Calculated properties

formula, system, functional, remark, defect charge q stable over the whole GaN bandgap [e]
an O vacancy with added F near the interface of SiO2 on the polar faces of GaN, "1.4 Å into the amorphous SiO2 from interface 2, the N face, (000-1), of GaN against SiO2", r²SCAN, one site in one model; shallow levels aren't counted, 1
C on N's site with added H near the interface of Al2O3 on GaN(0001), "interface 2 (Al₂O₃ on N-polar GaN(0001̄)), 6.1 Å into the GaN", HSE, one site in one model; shallow levels aren't counted, 0.00